Calculated properties

1. cubic ordered ZnSe0.25S0.75 in P-43m, cubic, point defect Si(i), chemically ordered alloy: HSE06 (remark: a lower state may be missing; the guest may have taken a host atom's site; this method missed its lab check) most positive thermodynamically stable charge state 4 e
2. rutile GeO2 in P42/mnm, La on Ge's site: r2SCAN with HSE06 band edges (remark: this method missed its lab check) most positive thermodynamically stable charge state 0.00 e, lowest stable defect charge state -1 e
3. tetragonal ordered Mg0.5Zn0.5Se in P-4m2, tetragonal, point defect Cu(i), chemically ordered alloy: DD-RSH-CAM (remark: a lower state may be missing; a charge may not be stable; a further charge may be stable; this method missed its lab check) most positive thermodynamically stable charge state 2 e, lowest stable defect charge state -1 e
4. HfZrO4 in P-1, K on Hf's site, an ordered alloy: HSE06 (remark: a further charge may be stable) most positive thermodynamically stable charge state 1 e, lowest stable defect charge state -3 e
5. cubic ordered Ga0.875Al0.125As in F-43m, cubic, point defect Li(i), chemically ordered alloy: r2SCAN with HSE06 band edges (remark: a lower state may be missing) most positive thermodynamically stable charge state 1 e, lowest stable defect charge state 0.00 e
6. stibnite Sb2S3, point defect As(S), 4c Wyckoff site, 3 Sb neighbors, mean distance 2.72 Å: DD-RSH-CAM (remark: a further charge may be stable; this method missed its lab check) most positive thermodynamically stable charge state 5 e, lowest stable defect charge state -1 e
7. Ga3AlP4 in P-43m, Bi on Al's site, an ordered alloy: r2SCAN with HSE06 band edges most positive thermodynamically stable charge state 2 e, lowest stable defect charge state 0.00 e
8. monoclinic BiSbTe3 in P2/m, monoclinic, point defect N(i), chemically ordered alloy: DD-RSH-CAM (remark: a lower state may be missing; a further charge may be stable; this method missed its lab check) most positive thermodynamically stable charge state 0.00 e, lowest stable defect charge state -1 e
9. Al8SbAs7 in F-43m, Si on As's site, an ordered alloy, on the 4b site with 4 Al neighbours at a mean 2.48 Å: HSE06 (remark: not checked against measurements) most positive thermodynamically stable charge state 0.00 e, lowest stable defect charge state -1 e
10. InAl3P4 in P-43m, interstitial Ta, an ordered alloy: DD-RSH-CAM (remark: a lower state may be missing; a charge may not be stable; this method missed its lab check) most positive thermodynamically stable charge state 4 e
11. ScAl7N8 in Cm, Ca on Sc's site, an ordered alloy: DD-RSH-CAM (remark: a lower state may be missing; a further charge may be stable; this method missed its lab check) most positive thermodynamically stable charge state 2 e, lowest stable defect charge state -1 e
12. rock-salt PbSe in Fm-3m, Al on Pb's site: HSE06 (remark: this method missed its lab check) most positive thermodynamically stable charge state 1 e, lowest stable defect charge state 0.00 e
13. 3C-GaP, point defect Bi(Ga): r2SCAN with HSE06 band edges most positive thermodynamically stable charge state 2 e, lowest stable defect charge state 0.00 e
14. orthorhombic Si2CN4 in Aea2, orthorhombic, point defect Sr(Si): DD-RSH-CAM most positive thermodynamically stable charge state 4 e, lowest stable defect charge state -2 e
15. zinc blende CdTe, point defect Pd(i): DD-RSH-CAM (remark: a lower state may be missing; a further charge may be stable; this method missed its lab check) most positive thermodynamically stable charge state 1 e, lowest stable defect charge state 0.00 e
16. luzonite Ga3AlAs4 in P-43m, Mg on Al's site, an ordered alloy: r2SCAN with HSE06 band edges (remark: this method missed its lab check) most positive thermodynamically stable charge state 0.00 e, lowest stable defect charge state -1 e